{"compound": "stannite Cu2ZnSiTe4 (001) surface", "space_group": "#121", "system": "a half-occupied layer of Cu termination above 2 Te, from the bulk band edges", "method": "DFT-HSE06", "ionization potential [eV]": 4.77}
{"compound": "BeCdGe2P4", "space_group": "#82", "system": "Cd vacancy defect, under the most favorable growth conditions for the defect", "method": "r2SCAN with HSE06 band edges", "remark": "further charges may be stable", "formation energy with Fermi level at valence band top (charge +1) [eV]": 1.69, "formation energy with Fermi level at valence band top (charge 0) [eV]": 2.22, "formation energy with Fermi level at valence band top (charge -2) [eV]": 3.50}
{"compound": "double perovskite Ba2YSbO6", "system": "H interstitial, under the most favorable growth conditions for the defect", "method": "r2SCAN with HSE06 band edges", "formation energy with Fermi level at valence band top (charge +1) [eV]": -1.29, "formation energy with Fermi level at valence band top (charge 0) [eV]": 3.59, "formation energy with Fermi level at valence band top (charge -1) [eV]": 6.77}
{"compound": "CaMg2Bi2 (10-11) surface", "space_group": "#164", "system": "Mg termination above Bi, from the bulk band edges", "method": "DFT-HSE06", "electron affinity [eV]": 2.66}
{"compound": "TlIn3S5 (100) surface", "space_group": "#12", "system": "TlS termination above In, from the bulk band edges", "method": "DFT-HSE06", "ionization potential [eV]": 6.52}
{"compound": "ZrCuGa (10-10) surface", "space_group": "#194", "system": "CuGa termination above 2 Zr", "method": "DFT-r2SCAN", "work function [eV]": 4.88}
{"compound": "Bi2OSe2 (100) surface", "space_group": "#129", "system": "Bi2OSe2 termination above Bi2OSe2, from the bulk band edges", "method": "r2SCAN+rVV10", "ionization potential [eV]": 5.11}
{"compound": "double perovskite strontium aluminum niobate", "system": "diffusion of interstitial Sr, ion charge: 2, path: the easiest that leads in all three directions", "method": "r2SCAN on a learned potential's paths", "migration barrier in all three directions [eV]": 1.43}
{"compound": "Y3ZnAl2 (100) surface", "space_group": "#123", "system": "a half-occupied layer of ZnAl2 termination above 3 Y", "method": "DFT-r2SCAN", "work function [eV]": 3.82}
{"compound": "orthorhombic lithium vanadyl phosphate (100) surface", "system": "O termination above O, 2 Li and O, from the bulk band edges", "method": "DFT-HSE06", "ionization potential [eV]": 7.49}
{"compound": "Na2CeSb2S6", "space_group": "#12", "system": "substitutional N on the S site, on the 8j site with fractional coordinates 0.24, 0.17, 0.73", "method": "r2SCAN+rVV10 with HSE06 band edges", "remark": "further charges may be stable", "transition level above valence band (+1/-1) [eV]": 0.19, "transition level below conduction band (+1/-1) [eV]": 1.28}
{"compound": "ordered Mg0.75Hg0.25Te", "space_group": "#215", "system": "substitutional F on the Te site, under the most favorable growth conditions for the defect", "method": "r2SCAN+rVV10 with HSE06 band edges", "formation energy with Fermi level in mid gap [eV]": 1.61}